Computed values

In on Hf's site near the interface of amorphous HfO2 on amorphous In3GaZn2O8, 5.6 Å into the amorphous HfO2 from interface 2, at a site bonded to 6 O
functional: HISS
remark: one site in one model; shallow levels aren't counted
stable defect charge at E_F − E_V = 0, with E_V that of a-In3GaZn2O8: 1 e
most stable charge state when E_F lies at the CBM of a-In3GaZn2O8: -1 e